Stillinger-Weber (force field) gives ordered Cd0.625Zn0.375S0.125Se0.875 (R3m) (remark: without LO-TO splitting) a highest phonon wavenumber at q = 0 (without LO–TO splitting) of 367 cm⁻¹.
PBE+D3(BJ) predicts that Si3C (R3m) (uniaxial strain ε = -3% along [0001]) (remark: without LO-TO splitting) has a highest phonon wavenumber at q = 0 (without LO–TO splitting) of 755 cm⁻¹.